Simulation summary

Ga4RhNiSc (P4/mmm, No. 123) | DFT (r2SCAN) | cell volume per atom: 15.1 Å3/atom
MgSrSiSe4 (I-4, No. 82) | DFT (PBE) | cell volume per atom: 27.6 Å3/atom
Mn2BO6C (P-1, No. 2) | DFT (r2SCAN) | cell volume per atom: 9.7 Å3/atom
Cu2Li10O7 (I-4m2, No. 119) | DFT (r2SCAN) | cell volume per atom: 8.5 Å3/atom
ReHfBa2O6 (P4/mmm, No. 123) | DFT (r2SCAN) | cell volume per atom: 13.9 Å3/atom
orthorhombic Al6Mn | DFT (r2SCAN) | cell volume per atom: 15.2 Å3/atom
Cd2PtEuGe (I4mm, No. 107) | DFT (r2SCAN) | cell volume per atom: 22.3 Å3/atom
CrAgO3 (C2/c, No. 15) | r2SCAN+U | cell volume per atom: 13.4 Å3/atom
SnCrO4 (I41md, No. 109) | r2SCAN+U | cell volume per atom: 10.8 Å3/atom
Nb2SrBa2O8 (P21/m, No. 11) | DFT (r2SCAN) | cell volume per atom: 16.8 Å3/atom
SrPt4B4 (I4/m) | DFT (r2SCAN) | cell volume per atom: 13.8 Å3/atom
Al2V3Mo7O18 (P3) | r2SCAN+U | cell volume per atom: 10.9 Å3/atom
CaAl2ThO6 (I-42m) | DFT (r2SCAN) | cell volume per atom: 10.4 Å3/atom
Cs2BrCl (Cmmm, No. 65) | DFT (PBE) | cell volume per atom: 83.8 Å3/atom
CrNiKF6 (Imma, No. 74) | r2SCAN+U | cell volume per atom: 14.7 Å3/atom
Cu2YO4 (I41/a, No. 88) | DFT (PBE) | cell volume per atom: 11.2 Å3/atom